DFT results

orthorhombic Pb$_{2}$SnSe$_{3}$ (010) in Cmmm, thickness t = 9.1 Å
functional: SCAN+rVV10
electron affinity χ: 3.83 eV

monoclinic barium metatitanate (001) in C2/c, thickness t = 11.9 Å
functional: r2SCAN+D3(BJ)-ATM
electron affinity χ: 1.37 eV
expt.: BaTiO3 (P4mm): electron affinity = 3.82 eV

cubic lithium hexahydridoplatinate(IV) in Fm$\bar{3}$m, (111) facet, thickness t = 7.6 Å
functional: DFT (PBEsol)
electron affinity χ: 2.91 eV

orthorhombic YCuO$_{3}$ (100) in Pnma, thickness t = 6.2 Å
functional: DFT (PBEsol)
electron affinity χ: 5.67 eV

Hf4Se5Te3 in Pm, sheet, 2 layers
functional: r2SCAN+rVV10
electron affinity χ: 5.01 eV

orthorhombic ordered Si$_{0.5}$Ge$_{0.5}$ (100) in Pmma, 7.8 Å slab, dangling bonds saturated with H
functional: HSEsol+SOC
electron affinity χ: 3.20 eV

MgCd2Hg2S5 in Imm2, (100) surface, 8.2 Å film
functional: HSE06 hybrid DFT
electron affinity χ: 4.23 eV

orthorhombic LiCNS (010) in Pnma, thickness t = 5.4 Å
functional: r2SCAN meta-GGA
remark: doubtful: the cells may differ in a second way, such as a distortion that only some of them made, so their differences needn't come from the stated change
electron affinity χ: 2.51 eV

hexagonal Gd2O2S in P-3m1, (10-11) surface, 11.8 Å film
functional: DFT (PBEsol)
electron affinity χ: 1.65 eV

Cu2ZrS3, sheet
functional: HSE06 hybrid DFT
electron affinity χ: 4.41 eV

hexagonal CsScS$_{2}$ (11$\bar{2}$0) in P6$_{3}$/mmc, thickness t = 3.8 Å
functional: r2SCAN+rVV10
electron affinity χ: 2.07 eV

orthorhombic Ba$_{2}$MgBi$_{2}$ (110) in Cmc2$_{1}$, thickness t = 4.8 Å
functional: r2SCAN meta-GGA
electron affinity χ: 2.05 eV

trigonal RbLiSnF$_{6}$ (11$\bar{2}$0) in P312, thickness t = 10.8 Å
functional: r2SCAN meta-GGA
electron affinity χ: 3.96 eV

BiTeS in C2/m, (001) surface, 22.5 Å film
functional: r2SCAN meta-GGA
electron affinity χ: 4.30 eV

tetragonal germanium ditelluride (110) in I$\bar{4}$2d, thickness t = 8.2 Å
functional: HSE06 hybrid DFT
electron affinity χ: 4.07 eV

CoPSe in Pbca, (001) surface, 11.1 Å film
functional: r2SCAN+rVV10
electron affinity χ: 4.61 eV

monoclinic ordered PtS$_{0.5}$SeTe$_{0.5}$ in P2$_{1}$, freestanding sheet, 4 layers thick
functional: rev-vdW-DF2
remark: doubtful
electron affinity χ: 5.49 eV

rubidium hexafluororuthenate(V), (11$\bar{2}$0) thin film, roughly 8 Å in thickness, outermost F sites occupied by Br
functional: HSE06 hybrid DFT
electron affinity χ: 5.85 eV

orthorhombic Ag$_{2}$SiSeTe$_{2}$ (010) in Cmc2$_{1}$, thickness t = 11.1 Å
functional: r2SCAN+D4
electron affinity χ: 4.13 eV

rhombohedral MgLa$_{2}$HfO$_{6}$ (11$\bar{2}$0) in R$\bar{3}$, thickness t = 11.4 Å
functional: r2SCAN meta-GGA
electron affinity χ: 1.74 eV

Li2O in Fm-3m, (110) surface, 8.1 Å film
functional: r2SCAN meta-GGA
electron affinity χ: 1.18 eV

orthorhombic In$_{3}$As$_{2}$Sb (110) in Cmc2$_{1}$, thickness t = 13.0 Å
functional: r2SCAN+D3(BJ)
electron affinity χ: 4.02 eV

tetragonal ordered Ga$_{0.8}$Al$_{0.2}$Sb (100) in I$\bar{4}$m2, thickness t = 4.3 Å
functional: HISS
electron affinity χ: 3.76 eV

Ag2 Be1 S4 Sn1 in I$\bar{4}$2m, no. 121, (100) facet, d$_{slab}$ = 7.9 Å
functional: HSE06 hybrid DFT
electron affinity χ: 4.24 eV

monoclinic AlBiSe in P2$_{1}$/m, freestanding sheet, 2 layers thick
functional: r2SCAN+D3(BJ)
electron affinity χ: 3.45 eV

orthorhombic ScInZnSe$_{3}$ (110) in Cmcm, thickness t = 3.7 Å
functional: HSE06 hybrid DFT
electron affinity χ: 3.22 eV

CsRbAuCl in R3m, (11-20) surface, 7.2 Å film
functional: HSE06 hybrid DFT
electron affinity χ: 1.58 eV

WMoSeTe3 in Pmn21, sheet, 1 layer
functional: DFT-LDA
remark: doubtful
electron affinity χ: 4.19 eV

YSc2N3 in P21/m, (100) surface, 11.3 Å film
functional: HISS
electron affinity χ: 2.50 eV

monoclinic Mg$_{3}$Hf$_{2}$TiN$_{6}$ (100) in C2/m, thickness t = 19.8 Å
functional: TASK
electron affinity χ: 1.91 eV

tetragonal Ag$_{2}$WSe$_{4}$ in I$\bar{4}$2m, freestanding sheet, 2 layers thick
functional: r2SCAN+rVV10
electron affinity χ: 4.14 eV

monoclinic ordered Ge$_{0.4}$Si$_{0.6}$ (100) in C2/c, 8.7 Å slab, dangling bonds saturated with H
functional: HSE06 hybrid DFT
electron affinity χ: 3.16 eV